Computed values

[PBEsol ΔSCF on r²SCAN+rVV10 geometries] clean monoclinic ZrO2(-111) surface, C atom (in C12H10Co2O6; bonded to O and Co; one of 5 alike) of reacted dicobalt hexacarbonyl tert-butylacetylene (rearranged), adsorbed at a surface density of 0.75 × 10¹⁴ per cm² (remark: not checked against measurements; other products may be lower; less sure, as electrons probably drifted into a level that the hole pulls down): core-level C 1s binding-energy shift (relative to C bonded to O and Co in gaseous CCTBA, a mean over 6 such atoms) = -0.33 eV
[HSE06 ΔSCF on r²SCAN+rVV10 geometries] AlN(0001) slab with three F adatoms per four first-layer Al atoms, C atom (in CH3; bonded to 3 H, and to Al of the surface) of reacted InMe3 (split into C2H6In (on Al and F) and CH3 (on Al)), adsorbed at a surface density of 1.00 × 10¹⁴ per cm² (remark: not checked against measurements; the slab has an unscreened polarization field; other products may be lower): shift in carbon 1s binding energy from that of carbon bonded to 3 H and In in trimethylindium vapour = -0.73 eV
[RPBE ΔSCF on r²SCAN+rVV10 geometries] bare TiN(100), C atom (bonded to H and 2 C; one of 5 alike) of intact adsorbed PhSH, coverage 0.86 per nm² (remark: not checked against measurements): core-level C 1s binding-energy shift (relative to C bonded to H and 2 C in gaseous PhSH, a mean over 5 such atoms, after adding the adsorbate-free surface's work function) = -2.59 eV
[PBEsol ΔSCF on r²SCAN+rVV10 geometries] Ta2O5 (amorphous, 4.7 surface OH per nm²), C atom (in C12H29N3Ta; bonded to N and 3 C) of the adsorbed product of the step O-H* + Ta(NtBu)(NEt2)3 → O-Ta(NtBu)(NEt2)2* + HNEt2, adsorbed at a surface density of 0.79 × 10¹⁴ per cm² (remark: not checked against measurements; one small patch, and a learned potential made the glass; the surface is metastable, as it has a lower form; the product may have lower forms): core-level C 1s binding-energy shift (relative to C bonded to N and 3 C in gaseous Ta(NtBu)(NEt2)3) = -0.99 eV
[r²SCAN ΔSCF on r²SCAN+rVV10 geometries] HfO2 (amorphous, 6.7 surface OH per nm²), C atom (bonded to 3 H and B; one of 3 alike) of intact adsorbed BMe3, adsorbed at a surface density of 0.84 × 10¹⁴ per cm² (remark: not checked against measurements; one small patch, and a learned potential made the glass): core-level C 1s binding-energy shift (relative to C bonded to 3 H and B in gaseous BMe3) = -2.43 eV, initial-state part of the C 1s shift (relative to C bonded to 3 H and B in gaseous BMe3) = -1.22 eV, final-state (screening) part of the C 1s shift (relative to C bonded to 3 H and B in gaseous BMe3) = -1.21 eV
[HSE06 ΔSCF on r²SCAN+rVV10 geometries] amorphous Al2O3 with 7.2 F per nm², C atom (bonded to 3 H and C; one of 2 alike) of intact adsorbed acetylacetone (enol), coverage 0.90 per nm² (remark: not checked against measurements; one small patch, and a learned potential made the glass; the surface is metastable, as it has a lower form): C 1s core-level shift relative to C bonded to 3 H and C in gas-phase Hacac, averaged over 2 such atoms = 0.57 eV
[r²SCAN ΔSCF on r²SCAN+rVV10 geometries] α-cristobalite SiO2(101) with 4.9 single silanols per nm², C atom (bonded to 3 C and Ga; one of 3 alike) of intact adsorbed Ga(tBu)3, coverage 0.61 per nm² (remark: not checked against measurements): core-level C 1s binding-energy shift (relative to C bonded to 3 C and Ga in gaseous Ga(tBu)3) = -0.69 eV, initial-state part of the C 1s shift (relative to C bonded to 3 C and Ga in gaseous Ga(tBu)3) = -0.19 eV, final-state (screening) part of the C 1s shift (relative to C bonded to 3 C and Ga in gaseous Ga(tBu)3) = -0.50 eV
[r²SCAN ΔSCF on r²SCAN+rVV10 geometries] adsorbate-free Mo (110) facet, C atom (bonded to 3 H and C) of intact adsorbed Si(nPr)(OMe)3, adsorbed at a surface density of 0.65 × 10¹⁴ per cm² (remark: not checked against measurements; at best metastable, as a reacted form is lower; a charge-transfer final state, so the main line may lie higher): core-level C 1s binding-energy shift (relative to C bonded to 3 H and C in gaseous Si(nPr)(OMe)3, after adding the adsorbate-free surface's work function) = 0.82 eV, final-state (screening) part of the C 1s shift (relative to C bonded to 3 H and C in gaseous Si(nPr)(OMe)3, after adding the adsorbate-free surface's work function) = -1.02 eV
[HSE06 ΔSCF on r²SCAN+rVV10 geometries] NH2/NH-terminated a-Si3N4 (4.3 NH2 nm⁻², 4.3 NH nm⁻²), C atom (in a molecule with no bond to the surface; bonded to H and 2 C; one of 5 alike) of intact adsorbed aniline, adsorbed at a surface density of 0.86 × 10¹⁴ per cm² (remark: not checked against measurements; one small patch, and a learned potential made the glass; the surface is metastable, as it has a lower form): ΔEB C 1s vs. gas-phase aniline C bonded to H and 2 C, mean over 5 such atoms = -1.32 eV
[r²SCAN ΔSCF on r²SCAN+rVV10 geometries] pristine p(2×2)-reconstructed Ge(100) with buckled dimers, C atom (bonded to 3 H and Si; one of 3 alike) of intact adsorbed SiMe3(NMe2), adsorbed at a surface density of 0.78 × 10¹⁴ per cm² (remark: not checked against measurements): C 1s binding energy shift vs. C bound to 3 H and Si in gas-phase DMATMS = -0.18 eV
[r²SCAN ΔSCF on HSE06 geometries] SiO2 on the polar faces of 4H-SiC, C atom (bonded to 4 Si at 1.75 to 1.88 Å; 2.5 Å from the defect's centre; 1.6 Å into the 4H-SiC from the interface at the Si face (0001) of 4H-SiC) at a C dangling bond (backed by three Si, a C adatom over a second-layer C) with N in place of the C (charge 0; 0.3 Å into the amorphous SiO2 from the interface at the Si face (0001) of 4H-SiC) in a stack (remark: atoms' shifts narrowly missed their lab check; one small model of the interface; atoms move off their sites): C 1s CLS vs. the same atom with the defect absent = 1.09 eV
[PBEsol ΔSCF on r²SCAN+rVV10 geometries] hydroxylated anatase TiO2(001) surface (4.7 terminal OH/nm²), C atom (bonded to 3 H and C) of intact adsorbed EtCOOH, adsorbed at a surface density of 0.78 × 10¹⁴ per cm² (remark: not checked against measurements; the real surface's full reconstruction is left out): C 1s core-level shift relative to C bonded to 3 H and C in gas-phase EtCOOH = -0.67 eV